Benchmark for rhabdophane-type NdPO4

### Lattice constant a
| source | value | notes |
|---|---|---|
| DFT-PBEsol | 7.068 Å | calculated |
| lab | 6.99 Å | hexagonal |

### Lattice constant c
| source | value | notes |
|---|---|---|
| DFT-PBEsol | 6.317 Å | calculated |
| lab | 6.35 Å | hexagonal |